DFT results

- ScAg2Zn (#225): HISS mean density of states in a window of roughly ±0.2 eV centred on EF 0.463 states/eV per atom, ⟨vF⟩ 6.876 10⁵ m/s, Hill shear modulus 26.34 GPa, Young's modulus (Voigt–Reuss–Hill average) 72.05 GPa, elastic constant C11 105.0 GPa, elastic constant C12 83.92 GPa